DFT results

- KB4C2N3 in No. 38: hybrid DFT (HSE06) theoretical minimum direct energy gap 2.65 eV
- CuVS3 in Pnma: r²SCANh theoretical band-gap energy 0.7 eV
- Be2ZnCdTe4 in No. 82: QSGW with the vertex Eg (QSGW with vertex corrections) 3.34 eV, lowest direct QP bandgap (QSGW incl. vertex correction) 3.42 eV
- V6O7 in No. 148: DFT (r2SCAN) total magnetic moment per atom 0.0 μB per atom
- CdTi8B14Sb in No. 164: DFT (r2SCAN) mean atomic volume 10 Å³ per atom
- Ni3Pt7B in Cmcm: DFT (r2SCAN) mean atomic volume 14 Å³ per atom
- Cd10TiGe4S20 in I-4: HSE06+D3 theoretical band-gap energy 3.2 eV
- ThAs2(210) slab in No. 62: DFT (r2SCAN) (remark: on (210), N next to Th, H to As and Th) dissociation barrier of adsorbed NH3 (r2SCAN) 0.89 eV, DFT-r2SCAN transition-state energy for bond cleavage in NH3 -0.21 eV
- MnCoPbF6(2-1-12) slab in No. 149: DFT (r2SCAN) surface energy γ 0.4 J m⁻²
- La3BiO4Se3 in Amm2: DFT (r2SCAN) crystallographic density Dx 6.71 g/cm3, formation energy with respect to competing phases 25 meV atom⁻¹, E_coh per atom 5.56 eV/atom
- BeSiN2 in No. 29, interstitial F: r²SCAN, against HSE06's band edges donor ionization energy ΔED from the conduction band edge 3.93 eV, depth of the defect's deepest level from the nearer band edge 2.41 eV, defect acceptor level above the valence band edge 2.41 eV
- ZnBeSi2As4 in No. 17, neutral Zn-site vacancy: DFT (r2SCAN) ΔM_tot per vacancy 0.00 Bohr magnetons
- AlCuPt3Ba4Si3 in No. 146: DFT (r2SCAN) E_f -0.9 eV/atom
- norsethite BaMgC2O6 in No. 167: hybrid DFT (HSE06) theoretical band-gap energy 6.3 eV
- Sn2InCuCo2Ta2Hf(011) slab in No. 44, no spin: DFT (r2SCAN) (remark: may be polar) surface energy γ 2.2 J m⁻²
- GaV8C4(001) slab in No. 12: r²SCAN+rVV10 work function 4.2 eV
- Be2Pd3Li2 in No. 139: DFT (r2SCAN) bulk modulus B 65 GPa
- CoYGe2 in No. 63: DFT (r2SCAN) mean atomic volume 18 Å³ per atom
- Li2SiTe3 in No. 36: hybrid DFT (HSE06) total magnetic moment per atom 0.0 μB per atom
- Si18S35 in P1: r²SCAN+rVV10 E_f -0.7 eV/atom
- Zn3BaO4 in No. 11: r²SCAN+rVV10 total magnetic moment per atom 0.0 μB per atom
- AgPd2As6 in No. 29: DFT (r2SCAN) G-modulus 46 GPa, Young's modulus 119 GPa
- Rb2Na12Sr3Te10 in R-3m: vdW-DF-cx E_f -1.1 eV/atom
- La4Ga6O15 in Ima2, (011) surface: DFT (r2SCAN) surface energy γ 1.2 J m⁻²
- Ca3GeSi2O9 in No. 2: hybrid DFT (HSE06) theoretical minimum direct energy gap 6.41 eV
- CdHgTeSe in No. 160: hybrid DFT (HSE06) theoretical band-gap energy 0.4 eV
- NbAlO4 in No. 152, no spin: DFT (r2SCAN) mean atomic volume 18 Å³ per atom
- Y4Bi2O in I4/mmm: r²SCAN+rVV10 G-modulus 41 GPa, Young's modulus 104 GPa
- TiAlLiO4 in No. 91: DFT (r2SCAN) r2SCAN high-frequency relative permittivity 3.75
- Na3La2(BO3)3 in Amm2: DFT (r2SCAN) total magnetic moment per atom 0.0 μB per atom
- TiHfN(010) slab in No. 31: DFT (r2SCAN) surface energy γ 2.6 J m⁻²
- CuVMoO8Te in No. 14: DFT (r2SCAN) mean atomic volume 16 Å³ per atom